La_Hf–V_O pair at the 180° domain wall lying in the (010) plane of the polar o-phase (Pca2₁) of Hf0.5Zr0.5O2, opposite sign of tetragonal distortion in the two domains, no polar-layer offset, local Pbca structure, cations layered along [001], defect of charge +1 at fractional coordinates (0, 0, 0) and (0.25, -0.25, 0.25) of the paraelectric parent, 3-coordinated oxygen site, wall area 53 Å² per defect, oxygen crosses the cation plane as the wall moves by PBEsol on r²SCAN+rVV10 geometries (remark: not checked against measurements; the defect's form is only metastable; uncorrected for its images' field, which can attract the wall) -> activation energy for the domain wall to step through the defect (easier direction) 0.694 eV, harder-direction activation barrier for a domain-wall step across the defect 0.872 eV, ΔE_barrier for the DW to pass the defect, overall, easier direction 0.889 eV, overall energy barrier for the domain wall to pass the defect, harder direction 0.956 eV
Ta substituting for Li at a (11-20)-oriented 180° domain wall in R3c LiTaO3, Y-wall, charge state +4, defect site (0.25, 0.25, 0.25) in rhombohedral coordinates of the non-polar reference structure, 81 Å² wall area per defect by HSE06 on r²SCAN+rVV10 geometries (remark: not checked against measurements; the periodic cell distorts the wall's potential step; uncorrected for its images' field, which can attract the wall) -> activation energy for the domain wall to step through the defect (easier direction) 1.268 eV, harder-direction activation barrier for a domain-wall step across the defect 1.282 eV, ΔE_barrier for the DW to pass the defect, overall, easier direction 1.282 eV, overall energy barrier for the domain wall to pass the defect, harder direction 1.315 eV
Gd impurity replacing Hf at the 180° DW on (010) in the polar o-phase (Pca2_1) of HfO2, tetragonal order parameter of opposite sign on the two sides, polar layers in registry, local Pbca stacking, charge q = -1, defect at (0, 0, 0) referred to the nonpolar parent cell, 53 Å² of wall per defect, wall moves by O shifting across the cation plane by PBEsol on r²SCAN+rVV10 geometries (remark: not checked against measurements; uncorrected for its images' field, which can attract the wall) -> activation energy for the domain wall to step through the defect (easier direction) 0.862 eV, harder-direction activation barrier for a domain-wall step across the defect 0.914 eV, ΔE_barrier for the DW to pass the defect, overall, easier direction 0.890 eV, overall energy barrier for the domain wall to pass the defect, harder direction 0.938 eV
a vacancy of O at the 180° domain wall on (010) in polar orthorhombic (Pca21) Hf0.5Zr0.5O2, with the tetragonal pattern reversed and the polar layers in register, which is locally Pbca, cations ordered in planes that alternate along c, at +1% biaxial strain across the polar axis, charge 0, defect at (0.25, 0.25, 0.25) of the non-polar parent's cell, 4-fold O site, one defect per 53 Å² of wall, wall moving with oxygen crossing the cation plane by r²SCAN+rVV10 (remark: not checked against measurements) -> activation energy for the domain wall to step through the defect (easier direction) 0.818 eV, harder-direction activation barrier for a domain-wall step across the defect 0.823 eV, ΔE_barrier for the DW to pass the defect, overall, easier direction 0.818 eV, overall energy barrier for the domain wall to pass the defect, harder direction 0.823 eV, ΔE‡ for motion of the undefected domain wall, same area of wall 0.780 eV
Y-for-Ga substitution at the (21-30) 180° domain wall of wurtzite-structure GaN, an IDB* broken by a kink at every 2.5 cells, which steps forward by shifting these kinks along, carrying one defect of charge 0 on every 87 Å² of wall by PBEsol on r²SCAN+rVV10 geometries (remark: not checked against measurements) -> activation energy for the domain wall to step through the defect (easier direction) 0.805 eV, harder-direction activation barrier for a domain-wall step across the defect 0.818 eV, ΔE_barrier for the DW to pass the defect, overall, easier direction 1.250 eV, overall energy barrier for the domain wall to pass the defect, harder direction 1.325 eV, ΔE‡ for motion of the undefected domain wall, same area of wall 1.095 eV
N impurity replacing O at the 180° DW on (100) in the polar o-phase (Pca2_1) of HfO2, wall without tetragonal-mode reversal or polar-layer shift, moving with O kept inside its metal tetrahedron, one q = -1 defect per 51 Å² of wall, located at (0.25, 0.75, 0.25) in the non-polar parent cell, 3-fold O site by r²SCAN+rVV10 (remark: not checked against measurements; the fixed cell favours places midway through a step; depends on the cell's width; uncorrected for its images' field, which can attract the wall) -> activation energy for the domain wall to step through the defect (easier direction) 0.230 eV, harder-direction activation barrier for a domain-wall step across the defect 0.377 eV, ΔE_barrier for the DW to pass the defect, overall, easier direction 0.379 eV, overall energy barrier for the domain wall to pass the defect, harder direction 0.391 eV
S-for-N substitution at the (10-10) 180° domain wall of wurtzite-structure AlN, IDB*-type inversion domain wall (zigzag), defect in the +1 charge state, areal defect density 1/93 Å⁻², flat-wall migration by HSE06 on r²SCAN+rVV10 geometries (remark: not checked against measurements; uncorrected for its images' field, which can attract the wall) -> activation energy for the domain wall to step through the defect (easier direction) 3.428 eV, harder-direction activation barrier for a domain-wall step across the defect 3.602 eV, ΔE_barrier for the DW to pass the defect, overall, easier direction 3.670 eV, overall energy barrier for the domain wall to pass the defect, harder direction 3.747 eV
V_O at the 180° domain wall parallel to (010) in the polar orthorhombic Pca2₁ phase of HfO2, wall without tetragonal-mode reversal or polar-layer shift, moving with O kept inside its metal tetrahedron, one q = +2 defect per 106 Å² of wall, located at (0.25, 0.75, 0.25) in the non-polar parent cell, 3-fold O site by r²SCAN on r²SCAN+rVV10 geometries (remark: not checked against measurements; a lower form on the path isn't counted; uncorrected for its images' field, which can attract the wall) -> activation energy for the domain wall to step through the defect (easier direction) 0.057 eV, harder-direction activation barrier for a domain-wall step across the defect 0.059 eV, ΔE_barrier for the DW to pass the defect, overall, easier direction 0.885 eV, overall energy barrier for the domain wall to pass the defect, harder direction 0.898 eV